DFT results

With ωB97X-D3(BJ), we obtain for the gas-phase protonolysis TS for SnCl$_4$ + (CH$_3$)$_3$CNH$_2$ → Sn((CH$_3$)$_3$CNH)Cl$_3$ + HCl (singlet PES) a breaking tin–chlorine bond distance of 3.38 Å, a Sn-Cl Mayer bond order (breaking bond) of 0.16, a breaking hydrogen–nitrogen bond distance of 1.38 Å, a H-N Mayer bond order (breaking bond) of 0.28, a r(Sn–N) for the bond being formed of 2.04 Å and a forming-bond Sn-N Mayer BO of 0.82.
With ωB97X-D3(BJ), we obtain for the transition state for the gas-phase protolysis reaction SnCl$_3$F + HF → SnCl$_2$F$_2$ + HCl (singlet PES) a breaking tin–chlorine bond distance of 2.61 Å, a Sn-Cl Mayer bond order (breaking bond) of 0.56, a breaking hydrogen–fluorine bond distance of 1.22 Å, a H-F Mayer bond order (breaking bond) of 0.36, a r(Sn–F) for the bond being formed of 2.05 Å and a forming-bond Sn-F Mayer BO of 0.52.